DFT results

According to DFT-HSE06, the H_i–Sr_Hf center in ferroelectric orthorhombic HfO2 (charge 0, spin 1/2, about C1 symmetry, nucleus: Sr with 7 O at 2.32 to 2.49 Å and 1 H at 2.41 Å, part of the defect, 2.32 Å from the atom with the most spin) (remark: this charge is never the stable one; the electron may be partly the host's own) has a net f spin on the atom (in its PAW sphere) of 0.003 electrons.